Computed values

Sr2FeTaO6 in Fm-3m by r2SCAN meta-GGA (remark: not the ground state) => enthalpy of formation -2.93 eV per atom
KZnAs in P4/nmm by HSE06 hybrid DFT => enthalpy of formation -0.53 eV per atom
chromium disilicide (CrSi2) in P4/mmm by WC (remark: not the ground state) => enthalpy of formation -0.20 eV per atom; vs measured: CrSi2 (P6222): formation enthalpy -83.7 kJ/mol (298 K, Knudsen effusion mass spectrometry)
KZn4P3 in R-3m by PET-OMat-S+D3(BJ) (machine-learned potential) => enthalpy of formation -0.29 eV per atom
ZrSn3S7Se in P3m1 by PET-MAD-S 1.6+D3(BJ) (machine-learned potential) => enthalpy of formation -0.90 eV per atom
Mg2CoZn2In in C2/m by PET-OMat-S (machine-learned potential) => enthalpy of formation -0.06 eV per atom
Ba2CuAuO4 in P4/mmm by PBEsol+D3(BJ) (remark: doubtful: it includes the strain energy of another functional's geometry) => enthalpy of formation -1.69 eV per atom
NaBaSrO6I in F-43m by r2SCAN meta-GGA => enthalpy of formation -2.00 eV per atom